Q: What does PET-OMat-S (machine-learned potential) give for the neutral point defect C$_{\mathrm{i}}$ in Ru (pure-element reservoirs, 36-atom supercell)?
A: The E$_{form}$ is 1.76 eV.

Q: What does PET-MAD-S 1.6 (machine-learned potential) give for the neutral point defect S$_{\mathrm{i}}$ in Mg$_8$S$_4$Se$_3$Te (P3m1, trigonal) (pure-element reservoirs, 48-atom supercell)?
A: The E$_{form}$ is 0.98 eV.

Task: estimate the PBE+D3(BJ) result for a neutral Se-on-Te antisite (site 2 of 5) in Bi3SbSeTe5 (P1) (30-atom cell, from the pure elements).
Answer: E$_{form}$ -0.24 eV

Q: What does LDA give for the neutral point defect Ca$_{\mathrm{i}}$ in ZnCa$_2$N$_2$ (I4/mmm, tetragonal) (pure-element reservoirs, 25-atom supercell) (remark: doubtful: it includes the strain energy of another functional's geometry)?
A: The E$_{form}$ is 2.05 eV.

Q: What does PBE give for the neutral point defect Sc$_{\mathrm{In}}$ in ordered Sc$_{0.5}$In$_{0.5}$N (R-3m, rhombohedral) (pure-element reservoirs, 32-atom supercell)?
A: The E$_{form}$ is -4.22 eV.

Q: What does r2SCAN give for the neutral point defect Va$_{\mathrm{Cl}}$ (next to 1 Ti) in TiCs$_4$GeCl$_{12}$ (R-3m, rhombohedral) (pure-element reservoirs, 36-atom supercell) (remark: doubtful: it includes the strain energy of another functional's geometry)?
A: The E$_{form}$ is 2.50 eV.

Task: estimate the PBE result for the neutral point defect Va$_{\mathrm{Te}}$ in 2H-MoTe$_2$ (Mo-rich environment, 24 atoms per supercell) (remark: doubtful: it includes the strain energy of another functional's geometry).
Answer: E$_{form}$ 2.15 eV

Q: What does PBEsol give for the neutral point defect Va$_{\mathrm{O}}$ (site 3 of 3) in ordered Sn$_{0.75}$Ge$_{0.25}$O$_2$ (Immm, orthorhombic) (pure-element reservoirs, 24-atom supercell)?
A: The E$_{form}$ is 3.87 eV.

Q: What does PBEsol give for the neutral point defect Va$_{\mathrm{C}}$ (next to 4 W) in WSiC$_2$ (P3m1, trigonal) (pure-element reservoirs, 32-atom supercell)?
A: The E$_{form}$ is 0.03 eV.

Task: estimate the PBEsol result for the neutral point defect C$_{\mathrm{i}}$ in Ni$_2$CoS$_4$ (I4$_1$/amd, tetragonal) (pure-element reservoirs, 28-atom supercell).
Answer: E$_{form}$ 3.10 eV

Q: What does r2SCAN give for a neutral Zn vacancy in MgZnO2 (R-3m) (under -3% of biaxial strain in the (0001) plane ({111} on the underlying cubic axes), 28-atom cell, from the pure elements) (remark: doubtful: it includes the strain energy of another functional's geometry)?
A: The E$_{form}$ is 5.38 eV.

Q: What does PBEsol give for the neutral point defect Va$_{\mathrm{B}}$ (site 1 of 6) in B$_3$N$_2$P (Cm, monoclinic) (pure-element reservoirs, 36-atom supercell)?
A: The E$_{form}$ is -0.51 eV.

Task: estimate the SevenNet-0 (machine-learned potential) result for a neutral La vacancy in hexagonal La2O3 (P-3m1) (under +2% of biaxial strain in the (0001) plane, 30-atom cell, O-rich).
Answer: E$_{form}$ 2.73 eV

Q: What does PET-OMat-S (machine-learned potential) give for the neutral point defect Ni$_{\mathrm{Nb}}$ in NiNbSi (F-43m, cubic) (pure-element reservoirs, 24-atom supercell)?
A: The E$_{form}$ is 0.03 eV.

Task: estimate the revTPSS result for the neutral point defect Va$_{\mathrm{Fe}}$ in Al$_9$Fe$_2$Ba (P6/mmm, hexagonal) (pure-element reservoirs, 24-atom supercell) (remark: doubtful: it includes the strain energy of another functional's geometry).
Answer: E$_{form}$ 1.34 eV

Q: What does revPBE give for a neutral O vacancy (site 5 of 6) in MgZn2O3 (P3m1) (36-atom cell, from the pure elements) (remark: doubtful: it includes the strain energy of another functional's geometry)?
A: The E$_{form}$ is 3.90 eV.

Q: What does rSCAN give for the neutral point defect H$_{\mathrm{i}}$ in Nb (pure-element reservoirs, 32-atom supercell) (remark: doubtful: it includes the strain energy of another functional's geometry)?
A: The E$_{form}$ is -0.57 eV.

Task: estimate the optB88-vdW result for the neutral point defect H$_{\mathrm{i}}$ in Ti$_2$ZrN$_3$ (P-3m1, trigonal) (pure-element reservoirs, 24-atom supercell) (remark: doubtful: it includes the strain energy of another functional's geometry).
Answer: E$_{form}$ 1.85 eV

Task: estimate the r2SCAN result for the neutral point defect Va$_{\mathrm{Ti}}$ in TiZrBa$_2$O$_6$ (Fm-3m, cubic) (pure-element reservoirs, 40-atom supercell).
Answer: E$_{form}$ 16.48 eV

Q: What does MACE-MPA-0 (machine-learned potential) give for a neutral Al vacancy in TiNbRu4Al2 (R-3m) (32-atom cell, from the pure elements)?
A: The E$_{form}$ is 4.36 eV.

Task: estimate the PBE result for the neutral point defect Si$_{\mathrm{i}}$ in trigonal BaSi$_2$ (Si-rich environment, 54 atoms per supercell).
Answer: E$_{form}$ 2.53 eV

Q: What does PET-MAD-S 1.6 (machine-learned potential) give for the neutral point defect Va$_{\mathrm{Au}}$ in AuAgLi$_2$O$_2$ (Fmmm, orthorhombic) (pure-element reservoirs, 36-atom supercell)?
A: The E$_{form}$ is 0.75 eV.

Q: What does LDA give for the neutral point defect Va$_{\mathrm{Mg}}$ (next to 8 Mg and 4 Sn) in SnMg$_2$ (P-62m, hexagonal) (Sn-rich environment, 36 atoms per supercell)?
A: The E$_{form}$ is 0.29 eV.

Q: What does SevenNet-0 (machine-learned potential) give for the neutral point defect H$_{\mathrm{i}}$ in ordered In$_{0.2}$Ga$_{0.8}$Sb (Cm, monoclinic) (pure-element reservoirs, 30-atom supercell)?
A: The E$_{form}$ is 0.58 eV.

Task: estimate the r2SCAN result for the neutral point defect Va$_{\mathrm{Ga}}$ in ordered Ga$_{0.125}$Al$_{0.875}$ (Cmmm, orthorhombic) (Ga-rich environment, 32 atoms per supercell) (remark: doubtful: it includes the strain energy of another functional's geometry).
Answer: E$_{form}$ 0.49 eV

Task: estimate the PET-MAD-S 1.6 (machine-learned potential) result for a neutral C vacancy (next to 6 Ti) in WTi3C4 (R-3m) (32-atom cell, from the pure elements).
Answer: E$_{form}$ 1.00 eV

Q: What does PBE give for the neutral point defect Va$_{\mathrm{Ge}}$ in ordered Sn$_{0.5}$Ge$_{0.5}$O$_2$ (Cmmm, orthorhombic) (pure-element reservoirs, 24-atom supercell) (remark: doubtful: it includes the strain energy of another functional's geometry)?
A: The E$_{form}$ is 11.19 eV.

Task: estimate the PBE result for the neutral point defect F$_{\mathrm{i}}$ in rock-salt PbSe (Pb-rich environment, 32 atoms per supercell).
Answer: E$_{form}$ -1.74 eV

Task: estimate the LDA result for the neutral point defect Va$_{\mathrm{Se}}$ (next to 1 Hf and 2 Sn) in Sn$_2$HfSe$_6$ (C2/m, monoclinic) (pure-element reservoirs, 27-atom supercell) (remark: doubtful: it includes the strain energy of another functional's geometry).
Answer: E$_{form}$ 1.39 eV

Task: estimate the LAK result for the neutral point defect Va$_{\mathrm{Si}}$ (next to 4 Si) in ordered Si$_{0.5}$Ge$_{0.375}$Sn$_{0.125}$ (P3m1, trigonal) (pure-element reservoirs, 32-atom supercell) (remark: doubtful: it includes the strain energy of another functional's geometry).
Answer: E$_{form}$ 2.81 eV

Task: estimate the PBE result for a neutral Ge vacancy in GeSiN2O (Cm) (30-atom cell, from the pure elements).
Answer: E$_{form}$ 9.59 eV

Q: What does r2SCAN give for the neutral point defect Va$_{\mathrm{Al}}$ (next to 11 Al and 1 Ni) in Al$_7$Ni (P-1, triclinic) (Ni-rich environment, 32 atoms per supercell) (remark: doubtful: it includes the strain energy of another functional's geometry)?
A: The E$_{form}$ is 0.55 eV.